Computed values

When Ga_{Ge} (4-fold site) in CaBe2Ge2 (P4/nmm) (x_Ga = 25%) is calculated with PBEsol+SOC, the electronic density of states near the Fermi level (within about 0.4 eV) is 0.174 states/eV per atom. We ran PBE+D3(BJ) on alpha-cesium lead chloride and found that its calculated band gap is 1.95 eV.